First-principles data

r2SCAN gives rhombohedral Zr<sub>3</sub>Pd<sub>4</sub> (space group R-3) an E<sub>f</sub> of -0.72 eV/atom. r2SCAN predicts that monoclinic wolframite ScNbO<sub>4</sub> has an E<sub>f</sub> of -3.36 eV/atom. r2SCAN+rVV10 gives PbMgCl6 (space group P312) an E<sub>f</sub> of -1.39 eV/atom. r2SCAN gives hexagonal TlHf<sub>2</sub>ZrS<sub>6</sub> (space group P-62m) an E<sub>f</sub> of -1.62 eV/atom. r2SCAN+rVV10 predicts that tetragonal KBaBe<sub>3</sub>P<sub>3</sub> (space group P4/nmm) has an E<sub>f</sub> of -0.73 eV/atom. r2SCAN predicts that cation-ordered wurtzite Zn<sub>3</sub>WN<sub>4</sub> has an E<sub>f</sub> of -0.42 eV/atom. r2SCAN predicts that NaBaH3 (space group R-3c) has an E<sub>f</sub> of -0.47 eV/atom. When Re5Si3 (I4/mcm) is measured, the formation enthalpy is -157.3 kJ/mol (tetragonal, 298 K, uncertainty 62.8 kJ/mol). r2SCAN predicts that tetragonal Re<sub>5</sub>Si<sub>3</sub> (space group I4/mcm) has an E<sub>f</sub> of -0.11 eV/atom. r2SCAN+rVV10 gives tetragonal Ba<sub>2</sub>ScAuSi<sub>2</sub> (space group P-4m2) an E<sub>f</sub> of -0.65 eV/atom. r2SCAN+rVV10 gives rock-salt ScBi (space group Fm-3m) an E<sub>f</sub> of -0.86 eV/atom. r2SCAN+rVV10 gives NbVO2F6 (space group Amm2) an E<sub>f</sub> of -3.08 eV/atom. r2SCAN gives tetragonal LaCuBi<sub>2</sub> (space group I4/mmm) an E<sub>f</sub> of -0.62 eV/atom. r2SCAN gives hexagonal Y<sub>5</sub>In<sub>3</sub> (space group P6<sub>3</sub>/mcm) (ISPIN = 1) an E<sub>f</sub> of -0.54 eV/atom. r2SCAN+rVV10 predicts that cubic K<sub>3</sub>Ir<sub>4</sub>As<sub>4</sub> (space group I-43m) has an E<sub>f</sub> of -0.32 eV/atom. r2SCAN predicts that tetragonal Ag<sub>3</sub>VS<sub>4</sub> (space group I-42m) has an E<sub>f</sub> of -0.49 eV/atom. In experiments on La2W3O12 (C2/c), the formation enthalpy is -4540 kJ/mol, or -2.768 eV/atom. r2SCAN gives La2W3O12 (space group C2/c) an E<sub>f</sub> of -2.87 eV/atom. r2SCAN predicts that cubic Mg<sub>2</sub>SiS<sub>4</sub> (space group Fd-3m) has an E<sub>f</sub> of -1.19 eV/atom. r2SCAN predicts that tetragonal LiMgHfPd (space group P4/nmm) has an E<sub>f</sub> of -0.41 eV/atom. r2SCAN gives TaCoAs (space group Pnma) an E<sub>f</sub> of -0.37 eV/atom. r2SCAN+rVV10 predicts that VRuSb (space group I4mm) has an E<sub>f</sub> of -0.10 eV/atom. PBE predicts that hexagonal Th<sub>7</sub>Ni<sub>3</sub> (space group P6<sub>3</sub>mc) has an E<sub>f</sub> of -0.28 eV/atom. r2SCAN+rVV10 predicts that cubic Ag<sub>3</sub>PaTe<sub>4</sub> (space group P-43m) has an E<sub>f</sub> of -0.29 eV/atom. r2SCAN gives defect chalcopyrite ZnGa<sub>2</sub>S<sub>4</sub> an E<sub>f</sub> of -0.89 eV/atom. r2SCAN+rVV10 gives cubic NaPt<sub>3</sub>O<sub>4</sub> (space group Pm-3n) an E<sub>f</sub> of -0.94 eV/atom.